{"compound": "NbTi2O6", "space_group": "P42/mnm", "method": "r2SCAN+U", "formation energy [eV per atom]": -3.16}
{"compound": "ZrAl2BaO6", "space_group": "C2/c", "method": "DFT (r2SCAN)", "volume [Å³ per atom]": 14.2}
{"compound": "DyCuO2", "space_group": "R-3m", "system": "N on O's site", "method": "r2SCAN, against HSE06's band edges", "remark": "4f levels left out", "dopant acceptor level above the valence-band top [eV]": 1.36, "defect's deepest level, from the nearer band edge [eV]": 1.36}
{"compound": "CsGe2Ta8Te8", "space_group": "C222", "system": "treated as non-magnetic", "method": "r2SCAN+rVV10", "volume [Å³ per atom]": 27.7}